DFT (r2SCAN) predicts that Ni$_{2}$CuSi$_{4}$ (R$\bar{3}$m, #166) has a product λ⟨ω²⟩ of EPC constant and mean square phonon frequency in r2SCAN, with any SOC correction of 266 meV² and an α²F-weighted log-average phonon energy from r2SCAN, including any correction for SOC of 21.5 meV.